Nb migration by the vacancy mechanism in W (space group Pm-3n) (on W's site, paired with a vacancy of W) was studied in DFT-r2SCAN, where its net Bader charge of the Nb atom in the transition state equals 0.75 e, its magnetic moment of Nb at the transition state equals 0 Bohr magnetons, its defect relaxation volume in the saddle-point configuration equals -4.0 Å^3 and its minimum Nb-W distance at the transition state equals 2.53 Å.